DFT results

rev-vdW-DF2 predicts that Ti(CH3)Cp adsorbed on Si/Ti-terminated Ti5Si3(0001) (remark: the program warned about an electronic state) has a net Bader charge of the adsorbate of -0.57 e, a work function shift on adsorption at 1 adsorbate per 1.44 nm² of -0.54 eV and a harmonic ν_max of the adsorbate of 3101 cm^-1. r2SCAN+rVV10 predicts that pyridine adsorbed on bare 4H-SiC(11-20) (molecular adsorption, coverage 0.93 nm⁻²) has a net Bader charge of the adsorbate of -1.31 e and a vacuum energy level shift on adsorption of -0.48 eV. rev-vdW-DF2 gives Cl* on Si-terminated PtSi(011), axes b < a < c, pre-covered by 3.8 CH₂CHCH₂*/nm² (lateral cell area: 1.58 nm²) a net Bader charge of the adsorbate of -0.73 e, an adsorption-induced work function shift Δφ of 0.26 eV and a harmonic ν_max of the adsorbate of 299 cm^-1. rev-vdW-DF2 predicts that HCO adsorbed on Mo(110) precovered with 12.5 CO per nm² (1.12 nm² cell) has a net Bader charge of the adsorbate of -0.99 e, an adsorption-induced work function shift Δφ of 0.24 eV and a harmonic ν_max of the adsorbate of 2956 cm^-1. rev-vdW-DF2 gives AlI3 adsorbed on Al-terminated γ-TiAl(110) precovered with 8.8 Cl per nm² (1.37 nm² cell) (remark: the surface itself rearranges; the layer rearranges into a higher form than its reference, and a lower one may exist; the layer has a lower arrangement that the search missed; the search may have missed a lower arrangement of the layer; may include a further rebuilding of the surface; the layer is metastable) a net Bader charge of the adsorbate of 0.11 e, an adsorption-induced work function shift Δφ of -0.07 eV and a harmonic ν_max of the adsorbate of 398 cm^-1. rev-vdW-DF2 gives adsorbed SiH₃N(CH₃)₂ on the silicon-terminated (110) surface of Mo₃Si already bearing 3.7 N(CH₃)₂ per square nanometer (lateral cell area: 1.35 nm²) (remark: the layer rearranges into a higher form than its reference, and a lower one may exist; the search may have missed a lower arrangement of the layer) a net Bader charge of the adsorbate of -0.40 e, an adsorption-induced work function shift Δφ of 0.26 eV and a harmonic ν_max of the adsorbate of 3010 cm^-1. rev-vdW-DF2 gives SiH₃CH₃* on CO-precovered Si-terminated t-MoSi₂(112) (9.7 CO per nm²) (lateral cell area: 1.24 nm²) (remark: the surface itself rearranges; the layer rearranges into a lower form than its reference; an adsorbed state may be short-lived; the layer has a lower arrangement that the search missed; may include a further rebuilding of the surface) a net Bader charge of the adsorbate of 0.11 e, an adsorption-induced work function shift Δφ of -0.66 eV and a harmonic ν_max of the adsorbate of 3055 cm^-1. rev-vdW-DF2 gives SiCl4 adsorbed on Si-terminated MnP-type RhSi(011) (axes b < a < c) precovered with 3.8 CH2CHCH2 per nm² (lateral cell area: 1.58 nm²) (remark: the layer rearranges into a lower form than its reference) a net Bader charge of the adsorbate of -0.01 e, an adsorption-induced work function shift Δφ of -0.02 eV and a harmonic ν_max of the adsorbate of 592 cm^-1. rev-vdW-DF2 predicts that HCl adsorbed on the F-precovered (12.1 nm⁻²), Si-terminated (112) surface of tetragonal WSi₂ (lateral cell area: 1.24 nm²) (remark: the surface itself rearranges; the layer has a lower arrangement that the search missed; the search may have missed a lower arrangement of the layer; may include a further rebuilding of the surface) has a net Bader charge of the adsorbate of 0.03 e, an adsorption-induced work function shift Δφ of -0.09 eV and a harmonic ν_max of the adsorbate of 2825 cm^-1. r2SCAN+rVV10 predicts that CF4 adsorbed on bare InP(110) (coverage 0.68 per nm², intact) has a net Bader charge of the adsorbate of -0.04 e and a vacuum energy level shift on adsorption of -0.12 eV. rev-vdW-DF2 gives HBr adsorbed on Al/Sc-terminated Al3Sc(111) precovered with 8.6 Br per nm² (1.16 nm² cell) a net Bader charge of the adsorbate of -0.02 e, an adsorption-induced work function shift Δφ of 0.22 eV and a harmonic ν_max of the adsorbate of 2405 cm^-1. rev-vdW-DF2 gives CH3C(CH2)CH2 adsorbed on Al/Ru-terminated RuAl(110) a net Bader charge of the adsorbate of -0.49 e, a work function shift on adsorption at 1 adsorbate per 1.01 nm² of -0.62 eV and a harmonic ν_max of the adsorbate of 3055 cm^-1. rev-vdW-DF2 predicts that H2 adsorbed on Al-terminated θ-CuAl2(001) precovered with 21.9 H per nm² (1.46 nm² cell) (remark: a stray imaginary mode, so a lower structure may lie near) has a net Bader charge of the adsorbate of 0.00 e, an adsorption-induced work function shift Δφ of 0.00 eV and a harmonic ν_max of the adsorbate of 4289 cm^-1. r2SCAN+rVV10 gives NH2 adsorbed on fluorinated α-Al2O3(0001), with 5.1 terminal F and 5.1 bridging F per nm² (coverage 0.73 per nm², intact) a net Bader charge of the adsorbate of 0.00 e, a vacuum energy level shift on adsorption of -0.96 eV and an absolute Hirshfeld spin moment of the adsorbate of 0.87 μB. r2SCAN+rVV10 predicts that MeOH adsorbed on Si(111), with one F on each top Si atom (molecular adsorption, coverage 0.87 nm⁻²) (remark: an idealized termination) has a net Bader charge of the adsorbate of 0.03 e and a vacuum energy level shift on adsorption of -0.68 eV. rev-vdW-DF2 predicts that CH3CH2CHC adsorbed on Rh(100) has a net Bader charge of the adsorbate of -0.36 e, a work function shift on adsorption at 1 adsorbate per 1.16 nm² of -0.47 eV and a harmonic ν_max of the adsorbate of 3016 cm^-1.